crystal, space group, system, theory, average nearest-neighbor distance [angstrom], film thickness (nucleus to nucleus) [angstrom], smallest interatomic separation [angstrom]
ScNb2B6, P6/mmm, "(10-10) surface, 18.6 Å film", r2SCAN, 2.003, 17.05, 1.770